Calculated properties

r2SCAN on HSE06 geometries run on alpha-Al₂O₃ [R3̄c, no. 167], Ptᵢ, charge +1, spin 1/2, about C1 symmetry, nucleus: O with 3 Al at 1.84 to 2.06 Å and 1 Pt at 2.05 Å, 2.05 Å from the atom with the most spin (remark: in a test radical the isotropic part was over 25% off the all-electron value) finished: isotropic hyperfine parameter a for ¹⁷O = -47.2 MHz, anisotropic part b of the ¹⁷O hyperfine interaction (A∥ = a_iso + 2b) = -17.3 MHz